DFT results

PBE+D3(BJ) predicts that SnGeSe4 in P-3m1 (+1% biaxial strain in the (0001) plane) has an average volume per atom of 23.9 A^3/atom. Tersoff (force field) predicts that Si9C in Imm2 has an average volume per atom of 17.6 A^3/atom.